Calculated properties

ωB97M-V/SMD//B3LYP-D4 predicts that the third activated complex of the reaction in which H3PO4 splits the silicon–oxygen bond of Si(OH)3-OSi(OH)3 (a cluster mimicking SiO2) in aqueous solution (2 further explicit waters, etchant at 1 mol/L, associative path; at this point: Si-O breaks) has a Wiberg bond index (WBI) for the Si-O bond to the departing group of 0.19, an intrinsic atomic orbital (IAO) charge on the Si center of 1.92 e and a partial charge on the leaving oxygen from intrinsic atomic orbital analysis of -0.88 e.
HSE06 on r2SCAN geometries predicts that an O atom (bonded to 1 In and 2 Ga; 3.18 Å from the defect) at an O vacancy holding two H (charge +2; as one H on metal and a hydroxyl; the missing O was bonded to 3 Ga; nearest metals Ga at 1.9 Å, Ga at 2.0 Å, Ga at 2.4 Å, In at 3.3 Å and Ga at 3.3 Å) in amorphous ternary oxide containing indium and gallium in a mole ratio of 1 to 1 (remark: such values missed their lab check; a learned potential made the glass) has a ¹⁷O quadrupolar coupling constant C_Q of 5.74 MHz.
rev-vdW-DF2 predicts that the reaction Al(CH3)2(Cp)* → Al(CH3)2* + (Cp)* on Al-terminated D023-ZrAl3(110) (remark: this method puts whole depositions too far uphill) has a reaction energy E_rxn, non-interacting separate adsorbates of -0.19 eV.
r2SCAN+rVV10 predicts that lanthanum and tungsten co-doped tetragonal-phase ZrO2 (P42/nmc), at 6.25% and 3.12% of cation sites, respectively (relaxed lattice parameters and positions (zero stress), one Zr29La2WO64 SQS, no configurational averaging) has a mean Zr bond length of 2.152 Å.
r2SCAN gives a Ga atom (bonded to 5 O; 3.98 Å from the defect) at an O vacancy holding one H (charge +1; as H on metal; the missing O was bonded to 1 In, 1 Ga and 1 Zn; nearest metals In at 1.7 Å, Zn at 2.1 Å, Ga at 2.4 Å, In at 3.2 Å and In at 3.4 Å) in a-In–Ga–Zn–O with cation ratio In:Ga:Zn = 2:3:1 (remark: such values missed their lab check; a learned potential made the glass; includes a lasting rearrangement of the glass; the sign means little, as η is near 1) a ⁷¹Ga C_Q of -19.1 MHz and an EFG tensor asymmetry of 0.97.
DD-r2SCAN predicts that Cr on Mg's site in MgO [Fm-3m] (net spin 3 μB at charge +1 and 4 μB at charge 0) (remark: such barriers missed their lab check, and real ones can be far lower) has an activation barrier for capture of an electron at charge +1, Marcus model of 0.27 eV and a Marcus barrier height for hole trapping at the defect with charge 0 of 1.86 eV.
PBEsol predicts that an individual Au atom on the (110) surface of V (remark: the same calculation in r2SCAN+rVV10 missed its lab check on barriers) has an adatom migration barrier for hopping in the most favorable direction of 0.299 eV.
PBE0-D3(BJ) on r2SCAN+rVV10 geometries predicts that the reaction In-O + NH3 → In-NH2 + H-O of one molecule with one In-O bond in amorphous InGaZnO4 (at one 2.27 Å bond picked for a low product, with the attacked In bonded to 5 O, and the leaving O to 1 Ga, 2 Zn and 1 In at angles of 90°, 95° and 118° to the bond) (remark: the same calculation in r2SCAN+rVV10 missed its lab check on reaction energies; a learned potential made the glass; other bonds change too; the search is unsure in glasses with a metal; the attacked bond doesn't fully break; includes a lasting rearrangement of the glass) has a ΔE_rxn (vs. free molecule + empty glass, negative = favourable) of -0.15 eV.
HSE06 on r2SCAN geometries predicts that an H atom (of a hydroxyl; nearest O at 0.990 and 1.84 Å; its O has Ga at 1.96 Å (which has 5 O), Ga at 2.28 Å (5 O), In at 2.28 Å (6 O)) at interstitial H (charge +1; as a hydroxyl; nearest metals Ga at 2.4 Å, In at 2.6 Å, Ga at 2.7 Å, In at 2.7 Å and Ga at 2.8 Å) in amorphous ternary oxide containing indium and gallium in a mole ratio of 2 to 1 (remark: such values missed their lab check, which had only other elements; a learned potential made the glass) has a quadrupolar coupling C_Q(²H) of 0.221 MHz and an EFG tensor asymmetry of 0.07.
harmonic transition-state theory on r2SCAN+rVV10//rev-vdW-DF2 gives the dissociation of adsorbed CH3OH into CH2OH* and H* on Ru(0001) bearing 1.3 hexafluoroacetylacetonate per nm² (1.59 nm² cell, hfac: hexafluoroacetylacetonate) (remark: the same calculation in rev-vdW-DF2 missed its lab check on clean surfaces' barriers) a log10 k_f(200 °C) in s⁻¹ of 5.5, a log10 k_f(300 °C) in s⁻¹ of 6.6, a log10 k_f(400 °C) in s⁻¹ of 7.4 and a base-10 logarithm of the per-site reverse rate constant in s⁻¹ at 300 °C and unit coverages of 3.8.
r2SCAN ΔSCF on r2SCAN+rVV10 geometries predicts that a C atom (bonded to 2 H and 2 C; one of 2 alike) of intact adsorbed butanal on (-111)-oriented monoclinic ZrO2 after surface hydroxylation (4.5 × 10¹⁴ OH/cm² in bridging sites) (0.75 nm⁻² coverage) (remark: not checked against measurements; a bond of the surface opens) has a core-level C 1s binding-energy shift (relative to C bonded to 2 H and 2 C in gaseous butanal, a mean over 2 such atoms) of -1.33 eV, an initial-state part of the C 1s shift (relative to C bonded to 2 H and 2 C in gaseous butanal, a mean over 2 such atoms) of -0.19 eV and a final-state (screening) part of the C 1s shift (relative to C bonded to 2 H and 2 C in gaseous butanal, a mean over 2 such atoms) of -1.14 eV.
harmonic transition-state theory on RPBE//rev-vdW-DF2 gives the reaction N2H4* → 2 NH2* on Mo(321) precovered with 3.6 N(CH3)2 per nm² (1.11 nm² cell) a log10 k_f(200 °C) in s⁻¹ of 9.4, a log10 k_f(300 °C) in s⁻¹ of 10.2, a log10 k_f(400 °C) in s⁻¹ of 10.7 and a base-10 logarithm of the per-site reverse rate constant in s⁻¹ at 300 °C and unit coverages of -16.3.
HSE06 gives a defect pair of a vacant oxygen site and substitutional phosphorus on the silicon site in zircon-type hafnium orthosilicate (charge 0, spin 1/2, about Cs symmetry, nucleus: O with 1 Si at 1.63 Å and 2 Hf at 2.13 to 2.26 Å, 5.68 Å from the atom with the most spin) (remark: this charge is never the stable one) an isotropic hyperfine interaction with the oxygen-17 nucleus of -19.6 MHz, an A_dip(¹⁷O) (A∥ = A_iso + 2A_dip) of -0.91 MHz, an electric quadrupole interaction constant eQV_zz/h of O-17 of -3.03 MHz, an asymmetry parameter of the electric-field-gradient (EFG) tensor of 0.84, a spin-up minus spin-down electron count in the atom's Voronoi cell of 0.010 electrons and a s-orbital spin population in the atom's PAW sphere of 0.002 electrons.
r2SCAN predicts that polar orthorhombic (Pca21) HfO2 with S on 6.25% of the anion sites (stress-free, Hf32O60S4 cell) (remark: not checked against measurements) has a B_H of 205 GPa and a polycrystalline shear modulus in the Hill approximation of 96 GPa.
rev-vdW-DF2 gives the reaction Ir(EtCp)(cod)* → Ir(cyclo[C(CHCH3)CHCHCHCH])(cod)* + H* on Ir(211) precovered with 7.7 NH per nm² (1.82 nm² cell, cod: 1,5-cyclooctadiene) (remark: this method missed its lab check on clean surfaces' barriers; an adsorbed state may be short-lived) an activation energy (E_a) relative to the adsorbed reactant state of 1.49 eV.
r2SCAN+rVV10 gives the reaction Si-Si + H2S → Si-SH + H-Si of one molecule with one Si-Si bond in a-SiC:H with 42 at.% H (modeled as Si40C44H60) (at one 2.39 Å bond picked for a low product, with the attacked Si bonded to 2 C and 2 Si, and the leaving Si to 1 H, 2 C and 1 Si at angles of 98°, 116° and 116° to the bond, before the molecule comes) (remark: the glass is a bond-switching model) a Bader atomic charge Q of the attacked silicon centre of 1.65 e and a leaving Si Bader charge of 2.00 e.